First-principles data

one C atom on freestanding h-BN monolayer with a Stone–Thrower–Wales defect, arriving from the upper side, at its landing site on the relaxed, face-asymmetric defect | RPBE-D3(0) on r2SCAN+rVV10 geometries (remark: bonds of the sheet break open; the atom heals the defect) | m_opp,max within the PAW sphere: 0.11 μB | maximum atomic magnetic moment, absolute value integrated over the PAW sphere: 0.22 μB